DFT results

bare Mo(110), surface Mo atom (bonded to 10 Mo, and to 2 C and Co of the adsorbate; 0.2 Å above the adsorbate-free surface's top heavy atom; one of 3 alike) beside intact adsorbed CoCp2, coverage 0.89 per nm²
functional: r2SCAN ΔSCF on r2SCAN+rVV10 geometries
remark: its lab check passed, but had no case like this; partly dissociated, with a bond stretched by over 18%
Mo 3d5/2 core-level binding energy relative to E_F (calibrated against one experimental peak): 227.79 eV
Mo 3d5/2 binding energy shift relative to the substrate peak: -0.10 eV
ΔBE_initial(Mo 3d5/2) vs. substrate peak: 0.02 eV
Mo 3d5/2 XPS shift due to final-state effects, measured from the substrate's own peak: -0.12 eV